V_O defect in amorphous InGaZnO<sub>4</sub> with a low density of 5.24 g/cm³, 168-atom sample no. 2
functional: DD-PBE0
remark: a learned potential made the glass; not checked against measurements
percolation threshold energy for long-range hopping above the most stable site, charge state +2: 1.53 eV